Calculations on a C atom (in CH3; bonded to 3 H, and to 3 Co of the surface) of the adsorbed product of the step AlMe3 → AlMe2* + Me* on bare Co(0001) (coverage 1.19 per nm²) with PBEsol ΔSCF on r2SCAN+rVV10 geometries (remark: its lab check passed, but had no case like this; the product may have lower forms) yield a binding energy of the C 1s photoemission line (zero at the Fermi level, calibrated using one measured line) of 283.91 eV.
With r2SCAN ΔSCF on r2SCAN+rVV10 geometries, we obtain for a C atom (in C2H5; bonded to 2 H and C, and to Si of the surface) of reacted C2H6 (split into C2H5 (on Si) and H (on N)) on bare β-Si3N4 (0001) surface (coverage 0.67 per nm²) (remark: its lab check passed, but had no case like this; the surface is metastable, as it has a lower form; other products may be lower) a C 1s binding energy (referenced to the vacuum level of the adsorbate-free surface, calibrated to one measured line) of 289.13 eV.
With HSE06 ΔSCF on r2SCAN+rVV10 geometries, we obtain for a C atom (bonded to 3 H and C) of intact adsorbed Pt(MeCp)Me3 on clean monoclinic HfO2(-111) slab (coverage 0.76 per nm²) (remark: its lab check passed, but had no case like this) a C 1s binding energy (referenced to the vacuum level of the adsorbate-free surface, calibrated to one measured line) of 290.36 eV.
Calculations on a C atom (in C4H11NSi; bonded to 2 H, N and C, and to Mo of the surface) of reacted SiH3(NEt2) (split into C4H11NSi (on Mo) and 2 × H (on Mo)) on bare Mo(110) surface (coverage 0.89 per nm²) with PBEsol ΔSCF on r2SCAN+rVV10 geometries (remark: its lab check passed, but had no case like this; other products may be lower) yield a binding energy of the C 1s photoemission line (zero at the Fermi level, calibrated using one measured line) of 286.04 eV.
With HSE06 ΔSCF on r2SCAN+rVV10 geometries, we obtain for a C atom (in C8H19N2Ta; bonded to 2 H, N and C; C-N 1.46 Å, C-C 1.52 Å) of the adsorbed product of the step O-H* + O-Ta(NtBu)(NEt2)2* → (O)2Ta(NtBu)(NEt2)* + HNEt2 (earlier: Ta(NtBu)(NEt2)3 binds at O-H and loses NEt2 as HNEt2) on amorphous Ta2O5 with 4.7 OH per nm² (coverage 0.79 per nm²) (remark: its lab check passed, but had no case like this; one small patch, and a learned potential made the glass; the surface is metastable, as it has a lower form; the product may have lower forms) a C 1s binding energy (referenced to the vacuum level of the adsorbate-free surface, calibrated to one measured line) of 290.05 eV.
With r2SCAN ΔSCF on r2SCAN+rVV10 geometries, we obtain for a C atom (bonded to H and 2 C; C-C 1.36 to 1.44 Å; one of 2 alike) of intact adsorbed MgCp2 on dried a-SiO2 slab with a free OH coverage of 1.4 nm⁻² and strained Si exposed at the surface (coverage 0.69 per nm²) (remark: its lab check passed, but had no case like this; one small patch, and a learned potential made the glass; the surface is metastable, as it has a lower form; partly dissociated, with a bond stretched by over 18%; at best metastable, as a reacted form is lower) a C 1s binding energy (referenced to the vacuum level of the adsorbate-free surface, calibrated to one measured line) of 290.72 eV.
Calculations on a C atom (bonded to 3 H and Si; one of 3 alike) of intact adsorbed SiHMe3 on uncovered (100) face of Si0.5Ge0.5, reconstructed into asymmetric dimers with primitive (2×2) periodicity (coverage 0.82 per nm²) with PBEsol ΔSCF on r2SCAN+rVV10 geometries (remark: its lab check passed, but had no case like this; one random arrangement of the alloy) yield a C 1s binding energy (referenced to the vacuum level of the adsorbate-free surface, calibrated to one measured line) of 289.41 eV.
Calculations on a C atom (in C5H8N2; bonded to 3 H and N; one of 2 alike) of reacted 1,3-dimethylimidazol-2-ylidene (turned into C5H8N2O (with O from the slab, with no bond to the surface)) on clean Cu2O(111) slab (coverage 0.81 per nm²) with r2SCAN ΔSCF on r2SCAN+rVV10 geometries (remark: its lab check passed, but had no case like this; another termination may be more stable; the surface is metastable, as it has a lower form; includes a rearrangement of the slab; other products may be lower) yield a C 1s binding energy (referenced to the vacuum level of the adsorbate-free surface, calibrated to one measured line) of 291.74 eV.
Calculations on a C atom (in a molecule with no bond to the surface; bonded to 3 H and C; one of 3 alike) of intact adsorbed NEt3 on bare Cu(111) surface (coverage 1.14 per nm²) with r2SCAN ΔSCF on r2SCAN+rVV10 geometries (remark: its lab check passed, but had no case like this; the hole is probably overscreened in this small cell; a charge-transfer final state, so the main line may lie higher) yield a binding energy of the C 1s photoemission line (zero at the Fermi level, calibrated using one measured line) of 284.93 eV.
With r2SCAN ΔSCF on r2SCAN+rVV10 geometries, we obtain for a C atom (bonded to H and 2 C, and to Ta of the surface; C-C 1.52 Å, C-surface Ta 2.27 Å) of intact adsorbed Ru(EtCp)2 on clean c-TaN(100) with a distorted structure (coverage 0.65 per nm²) (remark: its lab check passed, but had no case like this; the thin slab distorts; the surface is metastable, as it has a lower form; a lower magnetic state wasn't used; partly dissociated, with a bond stretched by over 18%; the slab is probably too thin, so it may be 0.4 eV off; a bond of the surface opens) a binding energy of the C 1s photoemission line (zero at the Fermi level, calibrated using one measured line) of 283.70 eV.
Calculations on a C atom (in C2F3O2; bonded to 2 O and C) of reacted CF3COOH (split into C2F3O2 (on Zr) and H (on O)) on clean monoclinic ZrO2(-111) slab (coverage 0.75 per nm²) with HSE06 ΔSCF on r2SCAN+rVV10 geometries (remark: its lab check passed, but had no case like this; other products may be lower; less sure, as electrons probably drifted into a level that the hole pulls down) yield a C 1s binding energy (referenced to the vacuum level of the adsorbate-free surface, calibrated to one measured line) of 294.45 eV.
Calculations on a C atom (bonded to 3 H and C) of intact adsorbed HNEtMe on (0001) face of ruthenium with 25% of its hcp hollows filled by oxygen in a 2×2 superstructure (coverage 0.99 per nm²) with PBEsol ΔSCF on r2SCAN+rVV10 geometries (remark: its lab check passed, but had no case like this; the hole is probably overscreened in this small cell) yield a binding energy of the C 1s photoemission line (zero at the Fermi level, calibrated using one measured line) of 285.22 eV.
With HSE06 ΔSCF on r2SCAN+rVV10 geometries, we obtain for a C atom (bonded to 3 H and N; one of 2 alike) of intact adsorbed HNMe2 on bare (100)-oriented germanium surface with asymmetric dimers in a primitive (2×2) pattern (coverage 0.78 per nm²) a C 1s binding energy (referenced to the vacuum level of the adsorbate-free surface, calibrated to one measured line) of 291.12 eV.
Calculations on a C atom (in a molecule with no bond to the surface; bonded to 3 H and C; one of 8 alike) of intact adsorbed Hf(NEt2)4 on hydroxylated (0001) surface of α-Al2O3 with a bridging OH density of 15.3 nm⁻² (coverage 0.73 per nm²) with HSE06 ΔSCF on r2SCAN+rVV10 geometries (remark: its lab check passed, but had no case like this) yield a C 1s binding energy (referenced to the vacuum level of the adsorbate-free surface, calibrated to one measured line) of 289.22 eV.
Calculations on a C atom (in C9H24N3Zr; bonded to 2 H, N and C; one of 3 alike) of the adsorbed product of the step O-H* + Zr(NEtMe)4 → O-Zr(NEtMe)3* + HNEtMe on hexagonal La2O3(0001) hydroxylated to 10.0 OH groups/nm² (coverage 0.83 per nm²) with HSE06 ΔSCF on r2SCAN+rVV10 geometries (remark: its lab check passed, but had no case like this; one of several forms of this termination; the surface is metastable, as it has a lower form; the product may have lower forms; a little less sure, as it converged slowly) yield a C 1s binding energy (referenced to the vacuum level of the adsorbate-free surface, calibrated to one measured line) of 289.48 eV.
Calculations on a C atom (bonded to H, 2 C and Hf) of intact adsorbed HfCp(NMe2)3 on hydroxylated wurtzite ZnO(0001), with 5.6 bridging OH per nm² (coverage 0.92 per nm²) with HSE06 ΔSCF on r2SCAN+rVV10 geometries (remark: its lab check passed, but had no case like this; the slab has an unscreened polarization field; partly dissociated, with a bond stretched by over 18%; the slab's own field lowers the top's lines by roughly 0.2 eV against the substrate's; a bond of the surface opens) yield a C 1s binding energy (referenced to the vacuum level of the adsorbate-free surface, calibrated to one measured line) of 286.26 eV.
Calculations on a C atom (in C3H7O; bonded to H, O and 2 C) of the adsorbed product of the step Ti(OiPr)4 → Ti(OiPr)3* + OiPr* on bare (101) surface of anatase TiO2 (coverage 0.86 per nm²) with HSE06 ΔSCF on r2SCAN+rVV10 geometries (remark: its lab check passed, but had no case like this; the product may have lower forms) yield a C 1s binding energy (referenced to the vacuum level of the adsorbate-free surface, calibrated to one measured line) of 291.74 eV.
Calculations on a C atom (in C2H5; bonded to 2 H and C, and to Al of the surface) of reacted AlEt3 (split into C4H10Al (on Al and N) and C2H5 (on Al)) on clean AlN(10-10) slab (coverage 1.08 per nm²) with r2SCAN ΔSCF on r2SCAN+rVV10 geometries (remark: its lab check passed, but had no case like this; other products may be lower) yield a C 1s binding energy (referenced to the vacuum level of the adsorbate-free surface, calibrated to one measured line) of 288.24 eV.
Calculations on a C atom (bonded to H and 2 C; one of 2 alike) of intact adsorbed MgCp2 on bare W(110) surface (coverage 0.88 per nm²) with RPBE ΔSCF on r2SCAN+rVV10 geometries (remark: its lab check passed, but had no case like this; partly dissociated, with a bond stretched by over 18%) yield a binding energy of the C 1s photoemission line (zero at the Fermi level, calibrated using one measured line) of 284.27 eV.
With PBEsol ΔSCF on r2SCAN+rVV10 geometries, we obtain for a C atom (bonded to 3 H and N; C-N 1.45 Å; one of 8 alike) of intact adsorbed Ta(NMe2)5 on clean (010) face of orthorhombic NiSi (Pnma, shortest axis b) (coverage 0.44 per nm²) (remark: its lab check passed, but had no case like this; the thin slab distorts; the surface is metastable, as it has a lower form; at best metastable, as a reacted form is lower; the hole is probably overscreened in this small cell; a charge-transfer final state, so the main line may lie higher) a binding energy of the C 1s photoemission line (zero at the Fermi level, calibrated using one measured line) of 286.78 eV.
Calculations on a C atom (in CH2O; bonded to 2 H and O, and to Ir of the surface) of the adsorbed product of the step OMe* → H2C=O* + H* (earlier: OMe is adsorbed alone) on bare Ir(111) surface (coverage 0.98 per nm²) with PBEsol ΔSCF on r2SCAN+rVV10 geometries (remark: the product may have lower forms) yield a binding energy of the C 1s photoemission line (zero at the Fermi level, calibrated using one measured line) of 284.46 eV.
Calculations on a C atom (bonded to 3 H and N; one of 4 alike) of intact adsorbed SiMe2(NMe2)2 on bare Pt(111) surface (coverage 0.94 per nm²) with r2SCAN ΔSCF on r2SCAN+rVV10 geometries (remark: its lab check passed, but had no case like this) yield a binding energy of the C 1s photoemission line (zero at the Fermi level, calibrated using one measured line) of 285.39 eV.
With r2SCAN ΔSCF on r2SCAN+rVV10 geometries, we obtain for a C atom (in C2H6Al; bonded to 3 H and Al; C-Al 1.97 Å) of the adsorbed product of the step AlMe3 → AlMe2* + Me* on clean GaAs(110) slab (coverage 0.74 per nm²) (remark: its lab check passed, but had no case like this; the product may have lower forms) a C 1s binding energy (referenced to the vacuum level of the adsorbate-free surface, calibrated to one measured line) of 288.36 eV.
With HSE06 ΔSCF on r2SCAN+rVV10 geometries, we obtain for a C atom (in CH2O2; bonded to H and 2 O, and to Si of the surface) of reacted HCOOH (inserted into a surface Si-Si bond) on F–Si(100)(2×1) with one Si–F bond per dimer atom (coverage 0.85 per nm²) (remark: other products may be lower) a C 1s binding energy (referenced to the vacuum level of the adsorbate-free surface, calibrated to one measured line) of 293.59 eV.